Simulation summary

Q: What does r2SCAN+rVV10 give for Co2TiSe3 (P21/m, No. 11)?
A: The largest on-site spin moment (sphere-integrated) is 1.85 Bohr magnetons.

Task: estimate the r²SCAN result for Cu2NiSnS4 (P1, No. 1).
Answer: largest on-site spin moment (sphere-integrated) 1.22 Bohr magnetons

Q: What does r2SCAN+rVV10 give for Li2UI6 (P-31c)?
A: The largest on-site spin moment (sphere-integrated) is 2.08 Bohr magnetons.

Q: What does r2SCAN+U+rVV10 give for Cs3KCo2Br8 (P-3m1, No. 164)?
A: The largest on-site spin moment (sphere-integrated) is 2.59 Bohr magnetons.

Task: estimate the r2SCAN+rVV10 result for tetragonal FeSe.
Answer: largest on-site spin moment (sphere-integrated) 3.05 Bohr magnetons

Task: estimate the r²SCAN result for Nb3VMn8 (P1, No. 1).
Answer: largest on-site spin moment (sphere-integrated) 3.02 Bohr magnetons

Task: estimate the r²SCAN result for CaCoPdSi2 (I-4m2).
Answer: largest on-site spin moment (sphere-integrated) 1.24 Bohr magnetons

Task: estimate the r2SCAN+U result for K3Co2Cl2F5 (Imm2, No. 44).
Answer: largest on-site spin moment (sphere-integrated) 2.61 Bohr magnetons and min E(other magnetic orders) − min E(altermagnetic orders) -27 meV per magnetic atom

Task: estimate the r2SCAN+U+rVV10 result for TlMnSbCl6 (P312, No. 149).
Answer: largest on-site spin moment (sphere-integrated) 4.50 Bohr magnetons

Task: estimate the r²SCAN result for Mo2CrPd8 (C2/m).
Answer: largest on-site spin moment (sphere-integrated) 3.42 Bohr magnetons

Task: estimate the r2SCAN+U result for CoF3 (C222, No. 21).
Answer: largest on-site spin moment (sphere-integrated) 3.10 Bohr magnetons and min E(other magnetic orders) − min E(altermagnetic orders) -99 meV per magnetic atom
In experiments on CoF3 (R-3c), the ordered moment is 4.4 μB (for Co, 4.2 K).

Task: estimate the r2SCAN+U result for Li2MnIrO6 (C2, No. 5).
Answer: largest on-site spin moment (sphere-integrated) 2.59 Bohr magnetons